{"formula": "Lu-doped polar orthorhombic HfO₂ (Pca2₁) with Lu on 6.25% of cation sites and charge-compensating vacancies on 1.56% of O sites", "case": "(111) film at +2% biaxial strain, one quasi-random Hf30Lu2O63 cell", "xc": "r2SCAN+rVV10", "volume per cation site [Å³]": 34.14, "mean polar displacement of the anions from their fluorite sites [Å]": 0.251, "mean in-plane stress (positive if tensile) [GPa]": 6.7}
{"formula": "antipolar o-HfO₂ (Pbca) with 6.25% Sc cation substitution compensated by 1.56% vacancies on the O sublattice", "case": "clamped to the polar phase's (111) plane at +3% biaxial strain, in its own lowest orientation, one quasi-random Hf30Sc2O63 cell", "xc": "r2SCAN+rVV10", "volume per cation site [Å³]": 34.20, "mean in-plane stress (positive if tensile) [GPa]": 11.5}
{"formula": "polar Pca2₁ orthorhombic Hf₀.₅Zr₀.₅O₂", "case": "(101) film at +1% biaxial strain, one quasi-random Hf16Zr16O64 cell, lowest unconstrained path found for polarization reversal in 32 formula units", "xc": "r2SCAN+rVV10", "volume per cation site (at the transition state) [Å³]": 33.68, "computed band gap (at the transition state) [eV]": 4.8}
{"formula": "Gd-doped orthorhombic Pbcn Hf₀.₇₅Zr₀.₂₅O₂ with 6.25% of cation sites doped and charge-compensating O vacancies on 1.56% of O sites", "case": "stress-free, one quasi-random Hf23Zr7Gd2O63 cell", "xc": "r2SCAN+rVV10", "volume per cation site [Å³]": 36.87}
{"formula": "polar orthorhombic (Pca21) HfO2 with Y on 6.25% of the cation sites and compensating vacancies on 1.56% of the O sites", "case": "(001) film at 0% biaxial strain, one quasi-random Hf30Y2O63 cell, uniform polarization reversal through the tetragonal structure", "xc": "r2SCAN+rVV10", "remark": "the tetragonal structure is no minimum here, so the path may pass by others", "volume per cation site (at the transition state) [Å³]": 33.47, "computed band gap (at the transition state) [eV]": 4.3}
{"formula": "indium- and gadolinium-codoped wurtzite AlN, with 12.5% and 12.5% of cation sites occupied, respectively", "case": "stress-free, one quasi-random Al36In6Gd6N48 cell, lowest unconstrained path found for polarization reversal in 48 formula units", "xc": "r2SCAN+rVV10", "remark": "4f levels left out", "volume per cation site (at the transition state) [Å³]": 24.20, "c/a ratio (at the transition state)": 1.619, "computed band gap (at the transition state) [eV]": 2.8}
{"formula": "magnesium- and silicon-codoped wurtzite GaN, with 8.33% and 8.33% of cation sites occupied, respectively", "case": "(0001) film at 0% biaxial strain, one quasi-random Ga40Mg4Si4N48 cell, lowest unconstrained path found for polarization reversal in 48 formula units", "xc": "r2SCAN+rVV10", "volume per cation site (at the transition state) [Å³]": 22.84, "c/a ratio (at the transition state)": 1.656, "computed band gap (at the transition state) [eV]": 2.2}
{"formula": "Si/Ce-codoped Hf₀.₅Zr₀.₅O₂ in the antipolar Pbca phase, 3.12 cation% Si and 3.12 cation% Ce", "case": "stress-free, one quasi-random Hf15Zr15SiCeO64 cell", "xc": "r2SCAN+rVV10", "volume per cation site [Å³]": 33.31}